When the aqueous equilibrium [Ni(NH3)(H2O)5]²⁺ + NH3 ⇌ [Ni(NH3)2(H2O)4]²⁺ + H2O is calculated with r2SCAN-D4/SMD//B3LYP-D4 with 12 explicit outer waters (remark: the same calculation in ωB97M-V/SMD missed its lab check; the method's mean absolute error on like measurements is 1.9 log units), the binding constant expressed as log10 K at 25 °C is 4.3.

When the reaction [Ce(H2O)8]³⁺ + HO2⁻ ⇌ [Ce(HO2)(H2O)6]²⁺ + 2 H2O in aqueous solution (ligand, in any protonation state: peroxide) is calculated with ωB97M-V/C-PCM//B3LYP-D4 with no outer waters (remark: the same calculation in ωB97M-V/SMD missed its lab check), the binding constant expressed as log10 K at 25 °C is 22.5.

We ran r2SCAN-D4/SMD//B3LYP-D4 with 12 explicit outer waters on the reaction [Ga(NH3)(H2O)5]³⁺ + NH3 ⇌ [Ga(NH3)2(H2O)4]³⁺ + H2O in aqueous solution (remark: the same calculation in ωB97M-V/SMD missed its lab check; the method's mean absolute error on like measurements is 1.9 log units) and found that its binding constant expressed as log10 K at 25 °C is 3.8.

When the formation of [Cr(HO2)3(H2O)3] from [Cr(HO2)2(H2O)4]⁺ and HO2⁻ in aqueous solution with loss of H2O (ligand, in any protonation state: peroxide) is calculated with PBE0-D3(BJ)/SMD//B3LYP-D4 with 12 explicit outer waters (remark: the same calculation in ωB97M-V/SMD missed its lab check; the method's mean absolute error on like measurements is 2.2 log units), the binding constant expressed as log10 K at 25 °C is 3.8.

We ran ωB97M-V/SMD//B3LYP-D4 with 12 explicit outer waters on [Cu(C2H3N3)(H2O)5]²⁺ + C2H3N3 = [Cu(C2H3N3)2(H2O)3]²⁺ + 2 H2O (aqueous) (ligand, in any protonation state: 1,2,4-triazole) (remark: this method missed its lab check; the method's mean absolute error on like measurements is 1.8 log units) and found that its binding constant expressed as log10 K at 25 °C is 4.6 and its standard Gibbs free energy of reaction at 25 °C is -26.1 kJ/mol.

We ran ωB97M-V/SMD//B3LYP-D4 with 12 explicit outer waters on the displacement of one H2O from aqueous [V(H2O)6]³⁺ by Cl⁻ to form [VCl(H2O)5]²⁺ (remark: this method missed its lab check; the method's mean absolute error on like measurements is 1.8 log units) and found that its binding constant expressed as log10 K at 25 °C is -1.9 and its standard Gibbs free energy of reaction at 25 °C is 10.6 kJ/mol.

When the reaction [Al(H2O)6]³⁺ + SO4²⁻ ⇌ [Al(SO4)(H2O)5]⁺ + H2O in aqueous solution (ligand, in any protonation state: sulfate) is calculated with LC-ωPBE-D3(BJ)/SMD//B3LYP-D4 with no outer waters (remark: the same calculation in ωB97M-V/SMD missed its lab check; the method's mean absolute error on like measurements is 8.8 log units), the binding constant expressed as log10 K at 25 °C is 17.6.

When the aqueous equilibrium [V(H2O)6]³⁺ + NH3 ⇌ [V(NH3)(H2O)5]³⁺ + H2O is calculated with LC-ωPBE-D3(BJ)/SMD//B3LYP-D4 with no outer waters (remark: the same calculation in ωB97M-V/SMD missed its lab check; the method's mean absolute error on like measurements is 8.8 log units), the binding constant expressed as log10 K at 25 °C is 7.0.

We ran PBE0-D3(BJ)/SMD//B3LYP-D4 with no outer waters on the aqueous equilibrium [La(H2O)9]³⁺ + C2H4NO2⁻ ⇌ [La(C2H4NO2)(H2O)8]²⁺ + H2O (ligand, in any protonation state: glycinate) (remark: the same calculation in ωB97M-V/SMD missed its lab check; the method's mean absolute error on like measurements is 8.8 log units) and found that its binding constant expressed as log10 K at 25 °C is 6.4.

We ran LC-ωPBE-D3(BJ)/SMD//B3LYP-D4 with no outer waters on the aqueous equilibrium [Ru(H2O)6]³⁺ + C6H6NO6³⁻ ⇌ [Ru(C6H6NO6)(H2O)2] + 4 H2O (ligand, in any protonation state: nitrilotriacetate) (remark: the same calculation in ωB97M-V/SMD missed its lab check; the method's mean absolute error on like measurements is 8.8 log units) and found that its binding constant expressed as log10 K at 25 °C is 57.6.

When the aqueous equilibrium [Ca(H2O)9]²⁺ + C2H4O7P2⁴⁻ ⇌ [Ca(C2H4O7P2)(H2O)4]²⁻ + 5 H2O (ligand, in any protonation state: 1-hydroxyethane-1,1-diphosphonate) is calculated with LC-ωPBE-D3(BJ)/SMD//B3LYP-D4 with no outer waters (remark: the same calculation in ωB97M-V/SMD missed its lab check; the method's mean absolute error on like measurements is 8.8 log units), the binding constant expressed as log10 K at 25 °C is 28.2.

We ran ωB97M-V/SMD//B3LYP-D4 with 12 explicit outer waters on [ScF3(H2O)3] + F⁻ = [ScF4(H2O)2]⁻ + H2O in water (remark: this method missed its lab check; the method's mean absolute error on like measurements is 1.8 log units) and found that its binding constant expressed as log10 K at 25 °C is 4.8 and its standard Gibbs free energy of reaction at 25 °C is -27.3 kJ/mol.

We ran r2SCAN-D4/SMD//B3LYP-D4 with no outer waters on the aqueous equilibrium [Au(H2O)2]⁺ + C2O4²⁻ ⇌ [Au(C2O4)(H2O)]⁻ + H2O (ligand, in any protonation state: oxalate) (remark: the same calculation in ωB97M-V/SMD missed its lab check; the method's mean absolute error on like measurements is 8.8 log units) and found that its binding constant expressed as log10 K at 25 °C is 12.1.

When the inner-sphere complexation of [FeCl(H2O)5]²⁺ with Cl⁻ in water to give [FeCl2(H2O)4]⁺ and H2O is calculated with r2SCAN-D4/SMD//B3LYP-D4 with no outer waters (remark: the same calculation in ωB97M-V/SMD missed its lab check; the method's mean absolute error on like measurements is 8.8 log units), the binding constant expressed as log10 K at 25 °C is 12.9.

We ran r2SCAN-D4/SMD//B3LYP-D4 with no outer waters on the formation of [In(NO3)3(H2O)3] from [In(NO3)2(H2O)4]⁺ and NO3⁻ in aqueous solution with loss of H2O (ligand, in any protonation state: nitrate) (remark: the same calculation in ωB97M-V/SMD missed its lab check; the method's mean absolute error on like measurements is 8.8 log units) and found that its binding constant expressed as log10 K at 25 °C is 2.9.

We ran r2SCAN-D4/SMD//B3LYP-D4 with 12 explicit outer waters on the complexation equilibrium [Cu(H2O)6]²⁺ + C2H2N3⁻ ⇌ [Cu(C2H2N3)(H2O)4]⁺ + 2 H2O in water (ligand, in any protonation state: 1,2,3-triazole) (remark: the same calculation in ωB97M-V/SMD missed its lab check; the method's mean absolute error on like measurements is 1.9 log units) and found that its binding constant expressed as log10 K at 25 °C is 8.8.

When the aqueous complexation reaction [Co(H2O)6]2+ + C5H5N = [Co(C5H5N)(H2O)5]2+ + H2O (ligand, in any protonation state: pyridine) is calculated with ωB97M-V/C-PCM//B3LYP-D4 with no outer waters (remark: the same calculation in ωB97M-V/SMD missed its lab check), the binding constant expressed as log10 K at 25 °C is 2.3.

We ran PBE0-D3(BJ)/SMD//B3LYP-D4 with no outer waters on [Co(H2O)6]²⁺ + C3H10N2 = [Co(C3H10N2)(H2O)4]²⁺ + 2 H2O (aqueous) (ligand, in any protonation state: 1,3-diaminopropane) (remark: the same calculation in ωB97M-V/SMD missed its lab check; the method's mean absolute error on like measurements is 8.8 log units) and found that its binding constant expressed as log10 K at 25 °C is 12.3.

We ran ωB97M-V/SMD//B3LYP-D4 with no outer waters on the complexation reaction [Fe(H2O)6]³⁺ + C3H2O4²⁻ = [Fe(C3H2O4)(H2O)4]⁺ + 2 H2O in water (ligand, in any protonation state: malonate) (remark: this method missed its lab check; the method's mean absolute error on like measurements is 8.1 log units) and found that its binding constant expressed as log10 K at 25 °C is 27.9 and its standard Gibbs free energy of reaction at 25 °C is -159.0 kJ/mol.

When the aqueous equilibrium [Ni(H2PO4)(H2O)5]⁺ + H2PO4⁻ ⇌ [Ni(H2PO4)2(H2O)4] + H2O (ligand, in any protonation state: phosphate) is calculated with ωB97M-V/SMD//B3LYP-D4 with no outer waters (remark: this method missed its lab check; the method's mean absolute error on like measurements is 8.1 log units), the binding constant expressed as log10 K at 25 °C is 6.3 and the standard Gibbs free energy of reaction at 25 °C is -35.9 kJ/mol.

We ran PBE0-D3(BJ)/SMD//B3LYP-D4 with no outer waters on the inner-sphere complexation of [CoF(H2O)5]²⁺ with F⁻ in water to give [CoF2(H2O)4]⁺ and H2O (remark: the same calculation in ωB97M-V/SMD missed its lab check; the method's mean absolute error on like measurements is 8.8 log units) and found that its binding constant expressed as log10 K at 25 °C is 19.0.

When the aqueous equilibrium [Fe(H2O)6]³⁺ + C5H5N ⇌ [Fe(C5H5N)(H2O)5]³⁺ + H2O (ligand, in any protonation state: pyridine) is calculated with r2SCAN-D4/SMD//B3LYP-D4 with no outer waters (remark: the same calculation in ωB97M-V/SMD missed its lab check; the method's mean absolute error on like measurements is 8.8 log units), the binding constant expressed as log10 K at 25 °C is 3.6.

We ran LC-ωPBE-D3(BJ)/SMD//B3LYP-D4 with no outer waters on [Ni(H2O)6]²⁺ + C2H7NO = [Ni(C2H7NO)(H2O)4]²⁺ + 2 H2O (aqueous) (ligand, in any protonation state: ethanolamine) (remark: the same calculation in ωB97M-V/SMD missed its lab check; the method's mean absolute error on like measurements is 8.8 log units) and found that its binding constant expressed as log10 K at 25 °C is 10.2.

When the substitution of NO2⁻ for H2O in aqueous [Al(H2O)6]³⁺ to form [Al(NO2)(H2O)5]²⁺ (ligand, in any protonation state: nitrite) is calculated with LC-ωPBE-D3(BJ)/SMD//B3LYP-D4 with no outer waters (remark: the same calculation in ωB97M-V/SMD missed its lab check; the method's mean absolute error on like measurements is 8.8 log units), the binding constant expressed as log10 K at 25 °C is 6.6.